First-principles data

Zr$_{3}$Si$_{3}$N$_{8}$ (space group Pm) by DFT-PBE (remark: doubtful) -> hole mass (harmonic mean over directions) 1.740 m_e
Al$_{4}$AsSb$_{3}$ (space group Amm2) by DFT-PBEsol -> hole mass (harmonic mean over directions) 0.195 m_e, shear modulus (Hill average) 30.67 GPa, Young's modulus (Hill average) 78.04 GPa, Poisson's ratio (Hill average) 0.272, Vickers hardness (empirical estimate) 4.631 GPa
Mg$_{6}$ZnO$_{7}$ (space group R$\bar{3}$m), -0.75% biaxial strain in the (10-10) plane by DFT-PBEsol -> hole mass (harmonic mean over directions) 1.624 m_e, energy relative to the unstrained cell 1.378 meV/atom, mean in-plane stress, positive in tension -2.861 GPa
SrMg2N2 (space group P4mm), -1.5% uniaxial strain along [100] by DFT-PBEsol -> hole mass (harmonic mean over directions) 1.140 m_e, energy relative to the unstrained cell 2.045 meV/atom, uniaxial stress, positive in tension -2.636 GPa
LaLuAl2O6 (space group R32), +2.4% biaxial strain in the (0001) plane, other dimensions held by DFT-PBE -> hole mass (harmonic mean over directions) 0.929 m_e, energy relative to the unstrained cell 17.21 meV/atom, mean in-plane stress, positive in tension 10.60 GPa
WSTe (space group R3m), at 4 GPa by vdW-DF-cx -> hole mass (harmonic mean over directions) 0.702 m_e
CdSnBr$_{6}$, 2D slab, on the lattice of ZnSnBr6 by DFT-PBE (remark: doubtful) -> hole mass (harmonic mean over directions) 1.764 m_e
Ga$_{3}$AlN$_{4}$ (space group Pm), +1.5% shear strain between [010] and [001] by DFT-PBEsol -> hole mass (harmonic mean over directions) 0.584 m_e, energy relative to the unstrained cell 0.872 meV/atom, shear stress 1.673 GPa
Sn2S3Se (space group Pmc21), +1.2% uniaxial strain along [010] by DFT (LDA) (remark: doubtful) -> hole mass (harmonic mean over directions) 0.666 m_e
CuH$_{4}$NiO$_{4}$ (space group P$\bar{1}$) by r2SCAN+rVV10 (remark: doubtful) -> hole mass (harmonic mean over directions) 1.351 m_e
TiSi3O8 (space group C2/m), +2.25% biaxial strain in the (010) plane, other dimensions held by DFT-PBE -> hole mass (harmonic mean over directions) 1.690 m_e, energy relative to the unstrained cell 12.54 meV/atom, mean in-plane stress, positive in tension 9.713 GPa
Sc$_{3}$InN$_{4}$ (space group P2$_{1}$/m), -0.75% uniaxial strain along [100] by DFT-PBE -> hole mass (harmonic mean over directions) 0.565 m_e, energy relative to the unstrained cell 0.683 meV/atom, uniaxial stress, positive in tension -2.398 GPa
Y3Sc2InN6 (space group P2/m), +1.5% uniaxial strain along [100] by DFT-PBE (remark: doubtful) -> hole mass (harmonic mean over directions) 0.474 m_e
NaBrF$_{2}$ (space group R$\bar{3}$m) by PBE+SOC -> hole mass (harmonic mean over directions) 2.877 m_e
W$_{2}$Se$_{3}$Te (space group C2/m) by rVV10 (remark: doubtful) -> hole mass (harmonic mean over directions) 1.032 m_e
Tl$_{3}$IrF$_{6}$ (space group Fm$\bar{3}$m) by DFT-PBEsol -> hole mass (harmonic mean over directions) 6.830 m_e